First-principles data

[HSE06-D3(BJ)//r2SCAN+rVV10] Cl/α-cristobalite SiO2(101) at a coverage of 4.9 nm⁻², etch step (*O)3SiCl + HCl(g) → (*O)2SiCl2 + *OH (HCl breaking the Si-O back bond), supercell cross-section 1.63 nm² (remark: r2SCAN+rVV10 missed its lab check on barriers): E(TS) − E(adsorbed reactants) = 1.65 eV, barrier height relative to the separated reactants = 1.46 eV, reverse activation energy = 0.64 eV, effective activation energy E_a,eff (greatest rise from any state to any later state) = 1.65 eV